Simulation summary

According to spin-polarized r2SCAN+rVV10 on geometries relaxed without spin, a zero-bias MIM junction of FE Hf$_{0.5}$Zr$_{0.5}$O$_2$(001) (Pca2_1) with V(110) on both sides (8 cation planes thick, ordered alloy, bcc V strained to fit the film, abrupt single-domain model, polarization counted from cubic fluorite, polarized from bottom to top, with one O moved from the film's outermost layer into the electrode at the bottom interface, one per 79 Å², neutral cell) (remark: the same calculation in r2SCAN+rVV10 missed its lab check) has an energy to transfer that O atom into the electrode of 0.85 eV. According to PBEsol on r2SCAN+rVV10 geometries, an MFM capacitor of o-phase (Pca21) Hf$_{0.5}$Zr$_{0.5}$O$_2$ (001) with its ZrN(001) top and bottom electrodes shorted (8 cation planes thick, ordered alloy, rock-salt ZrN strained to fit the film, abrupt single-domain model, polarization counted from cubic fluorite, polarized from bottom to top, with one O moved from the film's outermost layer into the electrode at the bottom interface, one per 53 Å², neutral cell) (remark: the same calculation in r2SCAN+rVV10 missed its lab check; the defect may be spread over several sites; includes a slide or shear of the stack; includes the electrode's rearranging) has an energy to transfer that O atom into the electrode of 3.30 eV.